{"formula": "GaAl4N5", "sg": "Imm2", "xc": "HSE", "volume [Å3/atom]": 10.6}
{"formula": "Heusler ScCu2Ga", "sg": "Fm-3m", "case": "(110) surface, 4.3 Å film", "xc": "r²SCAN", "calculated band gap [eV]": 0.00}